Calculated properties

- MgTi₂O₁₀P₂ (space group P2₁/c), fluorine-for-oxygen substitution, 4e site at (0.23, 0.16, 1.0), most favorable growth conditions for the defect: r2SCAN with HSE06 band edges (remark: further charges may be stable; Its formation energy is below zero at every Fermi level, so either the crystal takes up this defect in bulk, or a competing phase that would limit it isn't listed) formation energy E_f of the defect with charge +1 for a Fermi level at the top of the valence band -3.81 eV, formation energy E_f of the defect with charge 0 for a Fermi level at the top of the valence band -0.31 eV
- (001) Sc₂S surface (space group P4/nmm), S-terminated, with Sc beneath: r2SCAN meta-GGA direction-averaged surface stress (tensile positive) 1.3 N/m
- (02-21) HfSr₄O₆ surface (space group R-3c), O-terminated, with Sr₂O (out of Sr₂O₂) and O beneath, from the bulk band edges: HSE06 hybrid DFT ionisation energy 5.32 eV
- (01-18) delafossite copper aluminum dioxide surface (space group R-3m), O-terminated, with CuAl beneath: r2SCAN meta-GGA E_surf 1.77 J/m2
- (11-2) YSc₃B₄O₁₂ surface (space group P-1), terminated by 4 O, with YSc₃B₄O₄ beneath, from the bulk band edges: r2SCAN meta-GGA ionisation energy 7.32 eV
- Li4GeO4 (space group Cmcm), Ge on Li's site, site 8e at 0.16 0 0: r2SCAN with HSE06 band edges (remark: further charges may be stable) transition level ε(+/3+) measured from the VBM 2.46 eV, transition level ε(+/3+) measured down from the CBM 3.74 eV, transition level ε(0/+) measured from the VBM 4.92 eV, donor ionization energy (0/+) 1.28 eV, acceptor ionization energy (-/0) 5.12 eV, transition level ε(-/0) measured down from the CBM 1.07 eV
- Au₂O₇Se₂ (space group Pba2), oxygen self-interstitial, host decomposition products as atomic reservoirs: r2SCAN+rVV10 with HSE06 band edges (remark: further charges may be stable) formation energy E_f of the defect with charge 0 for a Fermi level at the top of the valence band 1.15 eV, formation energy E_f of the defect with charge -1 for a Fermi level at the top of the valence band 4.55 eV, formation energy E_f of the defect with charge -2 for a Fermi level at the top of the valence band 7.25 eV
- Cs2Ni(NO3)4 (space group P-1): r2SCAN+U formation energy -0.90 eV per atom
- Al4TiO8 (space group C2/m), F on O's site, site 4i at 0.17 0 0.23: r2SCAN with HSE06 band edges (remark: further charges may be stable; Its formation energy is below zero at every Fermi level, so either the crystal takes up this defect in bulk, or a competing phase that would limit it isn't listed) transition level ε(0/+) measured from the VBM 3.26 eV, donor ionization energy (0/+) 0.92 eV
- titanite-type CaSi2O5 (space group C2/c), (110) surface, ending in O over CaSi, from the bulk band edges: HSE06 hybrid DFT conduction band minimum below the vacuum level 1.77 eV
- AuAsTe (space group P-1): r2SCAN+rVV10 exfoliation energy 30.5 meV/Å², per-atom exfoliation energy 134 meV per atom, monolayer DOS at EF 0.32 per eV per atom, Φ_monolayer 4.20 eV, layer thickness between outermost atomic planes 4.01 Å
- (01-18) SnPbTe₂ surface (space group R3m), Te-terminated, with Sn beneath, from the bulk band edges: HSE06 hybrid DFT ionisation energy 4.62 eV
- (10-11) D019 Ir₃W surface, WIr-terminated, with 2 Ir beneath: r2SCAN meta-GGA vacuum work function 4.72 eV
- zinc-blende gallium(III) antimonide (space group F-43m), gallium-on-antimony antisite defect: HSE06 hybrid DFT (remark: Ga_Sb(0) may not be converged; another spin is within 0.1 eV) μ_spin(q = 0) 0 μ_B
- TiCa₂O₄ (space group Pnma), chlorine-for-oxygen substitution, Wyckoff position 8d at (0.16, 0.54, 0.28): r2SCAN with HSE06 band edges number of unpaired electrons (q = +1) 0.00, number of unpaired electrons (q = 0) 1, number of unpaired electrons (q = -1) 0.00
- SnTa2O6 (space group C2/c), N on O's site, site 8f at 0.22 0.06 0.35: r2SCAN with HSE06 band edges (remark: further charges may be stable) acceptor ionization energy (-/0) 0.58 eV, transition level ε(-/0) measured down from the CBM 2.46 eV
- (110) Ir₅Sc₂SiB₂ surface (space group P4/mbm), terminated by half a layer of Si, with ScIr₂ beneath: r2SCAN meta-GGA outward displacement of the outermost Si atoms relative to the slab centre -0.21 Å
- Sn₂Zr (space group Fddd), Si at infinite dilution: r2SCAN meta-GGA (remark: it replaces Sn) heat of solution ΔH_sol at the solubility limit 0.96 eV, volume change of the host lattice -8.9 Å³ per solute atom
- (100) Bi₄RhLa₂ surface (space group P-4m2), LaBi₂-terminated, with LaRhBi₂ beneath: r2SCAN+rVV10 vacuum work function 3.86 eV
- LaNiBN (space group P4/nmm), dilute Zr solute: r2SCAN meta-GGA (remark: it replaces La; with a chemical potential of -0.74 eV for the replaced atom) solution energy relative to the elemental solute -0.16 eV
- (10-10) Cu₄NiY surface (space group P-6m2), Cu-terminated, with 2 Cu beneath: r2SCAN meta-GGA vacuum work function 4.43 eV
- KIrF₆ (potassium hexafluoroiridate(V)) (space group R-3), (01-12) slab, F-terminated, with F beneath: r2SCAN meta-GGA E_surf 0.16 J/m2
- Al₂BaTe₄ (space group P4/nbm), aluminum self-interstitial: DD-RSH-CAM (remark: further charges may be stable) transition level ε(+/2+) measured from the VBM 0.31 eV, transition level ε(+/2+) measured down from the CBM 2.29 eV, transition level ε(0/+) measured from the VBM 2.41 eV, donor ionization energy (0/+) 0.20 eV
- TmCsS₂ (space group R-3m), thulium-on-cesium antisite defect: HSE06 hybrid DFT (remark: 4f levels left out) transition level ε(+/2+) measured from the VBM 2.32 eV, transition level ε(+/2+) measured down from the CBM 0.68 eV
- In₇GeIrO₈ (space group F-43m), iridium monovacancy: HSE06 hybrid DFT transition level ε(+/2+) measured from the VBM 0.04 eV, transition level ε(+/2+) measured down from the CBM 1.35 eV, transition level ε(0/+) measured from the VBM 1.38 eV, donor ionization energy (0/+) 0.00 eV
- BaSrLaBiO6 (space group P-1), (1-12) surface, ending in O over 2 O and O, from the bulk band edges: HSE06 hybrid DFT conduction band minimum below the vacuum level 2.87 eV
- RhCaB (space group P4/nmm): r2SCAN+rVV10 dNN(Rh–B) 2.12 Å, dNN(Ca–Rh) 3.04 Å
- BaZn₃B₂O₆F₂ (space group P-3), neutral oxygen monovacancy, O-rich conditions: r2SCAN meta-GGA defect formation enthalpy ΔHf 5.58 eV
- BaSe₂ (barium diselenide) (space group C2/c), fluorine-for-selenium substitution: DD-RSH-CAM transition level ε(0/+) measured from the VBM 0.65 eV, donor ionization energy (0/+) 1.35 eV, acceptor ionization energy (-/0) 0.89 eV, transition level ε(-/0) measured down from the CBM 1.11 eV
- ordered Mg₀.₇₅Zn₀.₂₅Te (space group P-43m), nitrogen-for-tellurium substitution, in the growth regime where the defect forms most readily: r2SCAN+rVV10 with HSE06 band edges (remark: further charges may be stable) formation energy E_f of the defect with charge 0 for a Fermi level at the top of the valence band 2.54 eV, formation energy E_f of the defect with charge -1 for a Fermi level at the top of the valence band 2.94 eV
- NaCaAsO4 (space group Pnma), (110) surface, ending in 2 O over AsO, from the bulk band edges: r2SCAN meta-GGA ionisation energy 7.52 eV
- (110) Cu₂YO₄ surface (space group I4₁/a), O-terminated, with 2 Cu beneath, from the bulk band edges: r2SCAN meta-GGA ionisation energy 5.72 eV